Computed values

At the PET-OMat-S (machine-learned potential) level, Mn substituting for Ni in W6PtNi in P4/mmm (1 in 4) (remark: doubtful: it relaxed to a cell whose proportions differ from the given one's by over 8%) shows a substitution energy of 0.49 eV. According to HSE, the (101̄0) facet of CoGe₂In₃Sc₃ in P6̄2m (12.1 Å thick film) has a work function of 3.70 eV. According to HSE, the (010) surface of Mg2Cd3S4Se in Imm2 (8.2 Å film) has an electron affinity of 3.62 eV. At the GGA-PBEsol level, BeCdHg₂Te₄ in I4̄ shows a hole mass (harmonic mean over directions) of 0.106 m_e, a shear modulus (Hill average) of 18.35 GPa, a Young's modulus (Hill average) of 48.57 GPa, a highest zone-centre vibration of the computed cell of 432.6 cm⁻¹, an energy of mixing from BeCd3Te4 and BeHg3Te4 in the I-42m structure of 1.064 meV/atom and a Poisson's ratio (Hill average) of 0.323.